Simulation summary

Formula	Symmetry	Case	Functional	Remark	Result	observed
SrYMg4Pt2	Amm2	-	BEEF-vdW	-	density of states within about 0.2 eV of the Fermi level 0.590 states/eV per atom	-
cubic AuSnBi	F$\bar{4}$3m	-	r2SCAN meta-GGA	-	density of states within about 0.2 eV of the Fermi level 0.356 states/eV per atom; mean Fermi velocity 6.995 10⁵ m/s	-
tetragonal YAuZn$_2$Ge	I4mm	-	vdW-DF-cx	-	density of states within about 0.2 eV of the Fermi level 0.294 states/eV per atom	-
TiRh3	Pm-3m	+3.6% biaxial strain in the (110) plane, other dimensions held	MVS	doubtful: the k-mesh, or the interpolation on it, may be too coarse	density of states within about 0.2 eV of the Fermi level 1.054 states/eV per atom	-
tetragonal Mn$_5$Si$_2$Al	I4/mmm	-	PBEsol+SOC	-	density of states within about 0.2 eV of the Fermi level 1.100 states/eV per atom; largest spin moment on one atom 1.628 μB; largest orbital moment on one atom, in size 0.021 μB	-
rhombohedral ordered Cd$_{0.6}$Hg$_{0.4}$Se$_{0.6}$Te$_{0.4}$	R3m	P = 4 GPa	SOGGA	-	density of states within about 0.2 eV of the Fermi level 0.357 states/eV per atom	-
tetragonal LaZnGa$_3$	I$\bar{4}$m2	-	DFT (PBEsol)	-	density of states within about 0.2 eV of the Fermi level 0.288 states/eV per atom	-
Sc2TeN	P4/mmm	-	r2SCAN meta-GGA	-	density of states within about 0.2 eV of the Fermi level 0.354 states/eV per atom; mean Fermi velocity 6.168 10⁵ m/s; shear modulus (Hill average) 63.61 GPa; Young's modulus (Hill average) 157.0 GPa; elastic constant C11 191.5 GPa; elastic constant C12 67.99 GPa	-
rhombohedral KCd$_2$Hg$_2$Sb$_3$	R$\bar{3}$m	-	r2SCAN meta-GGA	-	density of states within about 0.2 eV of the Fermi level 0.041 states/eV per atom	-
rhombohedral Pb$_2$SnHg$_2$Se$_5$	R3m	-	N12	-	density of states within about 0.2 eV of the Fermi level 0.159 states/eV per atom	-
La2Cr2C3	C2/m	on the lattice of La2Mo2C3	optPBE-vdW	-	density of states within about 0.2 eV of the Fermi level 0.892 states/eV per atom	-
layered perovskite Sr$_2$RuO$_4$	-	P = 15 GPa	AM05	-	density of states within about 0.2 eV of the Fermi level 0.427 states/eV per atom	-
hexagonal Dy$_3$Ag$_3$Si$_2$Ge	P$\bar{6}$2m	-	PBEsol+U	-	density of states within about 0.2 eV of the Fermi level 0.161 states/eV per atom; spin polarisation near the Fermi level -0.25 %; largest spin moment on one atom 4.980 μB	-
rhombohedral Ga$_4$N$_3$P	R3m	-	SCAN	-	density of states within about 0.2 eV of the Fermi level 0.050 states/eV per atom	-
tetragonal RuCoAl$_2$	P4/mmm	-	DFT (PBEsol)	-	density of states within about 0.2 eV of the Fermi level 0.668 states/eV per atom; mean Fermi velocity 3.897 10⁵ m/s	-
tetragonal Ta$_2$MnIn	P4/mmm	-	M06-SX	-	density of states within about 0.2 eV of the Fermi level 0.359 states/eV per atom	-
orthorhombic MoRu$_3$Ni$_2$	Amm2	+1% [100] uniaxial strain	HSE06 hybrid DFT	doubtful: the k-mesh, or the interpolation on it, may be too coarse	density of states within about 0.2 eV of the Fermi level 0.704 states/eV per atom	-
cubic In$_2$Pd$_6$B	Fm$\bar{3}$m	-	WC	-	density of states within about 0.2 eV of the Fermi level 0.386 states/eV per atom	-
tetragonal WCo$_2$Ni	P4/mmm	+2.4% [001] uniaxial strain	DFT (PBEsol)	doubtful: the average over energy may be far from the value at the Fermi level itself, and can even change the other way	density of states within about 0.2 eV of the Fermi level 0.550 states/eV per atom	-
AuPd4In	Cmmm	-	OFR2	-	density of states within about 0.2 eV of the Fermi level 0.446 states/eV per atom	-
trigonal Ti$_3$S$_3$Se$_2$Te	P3m1	using the Mo$_3$S$_3$Se$_2$Te cell parameters	rev-vdW-DF2+SOC	-	density of states within about 0.2 eV of the Fermi level 0.785 states/eV per atom	-
Hf4AuZnC2	P-6m2	-	r2SCAN meta-GGA	-	density of states within about 0.2 eV of the Fermi level 0.509 states/eV per atom	-
monoclinic PbBiTe$_3$	P2$_1$/m	-	rev-vdW-DF2	-	density of states within about 0.2 eV of the Fermi level 0.465 states/eV per atom	-
Y4HfRh5	P4/mmm	-	DFT-LDA	-	density of states within about 0.2 eV of the Fermi level 0.493 states/eV per atom	-
Ru3Ir	Immm	-	TM	-	density of states within about 0.2 eV of the Fermi level 1.615 states/eV per atom; mean Fermi velocity 3.055 10⁵ m/s	-
Ti4AlC2Se	P-6m2	on the lattice of Hf4AlC2Se	r2SCAN meta-GGA	-	density of states within about 0.2 eV of the Fermi level 0.322 states/eV per atom	-
rhombohedral Ti$_3$CoS$_6$	R$\bar{3}$	-	PBEsol+SOC	-	density of states within about 0.2 eV of the Fermi level 0.478 states/eV per atom	-
tetragonal Ti$_5$ZnTl$_2$	I4/mmm	-	DFT (PBEsol)	-	density of states within about 0.2 eV of the Fermi level 1.083 states/eV per atom	-
orthorhombic LiO$_3$	Imm2	-	DFT (PBEsol)	-	density of states within about 0.2 eV of the Fermi level 0.189 states/eV per atom; mean Fermi velocity 3.527 10⁵ m/s	-
cubic Mn$_3$Ir	Pm$\bar{3}$n	-	DFT (PBEsol)	not the ground state	density of states within about 0.2 eV of the Fermi level 1.318 states/eV per atom; spin polarisation near the Fermi level 7.05 %; largest spin moment on one atom 1.047 μB	Mn3Ir (phase not stated): ordered moment 2.6 μB (for Mn)
hexagonal Ba$_4$Pt$_2$AuZn	P$\bar{6}$m2	-	r2SCAN+rVV10	doubtful: the average over energy may be far from the value at the Fermi level itself, and can even change the other way	density of states within about 0.2 eV of the Fermi level 0.692 states/eV per atom	-
rhombohedral HfTi$_3$CrC$_5$	R3m	-1.5% biaxial strain parallel to (0001)	SCAN+rVV10	-	density of states within about 0.2 eV of the Fermi level 0.263 states/eV per atom; energy relative to the unstrained cell 8.568 meV/atom; mean in-plane stress, positive in tension -8.879 GPa	-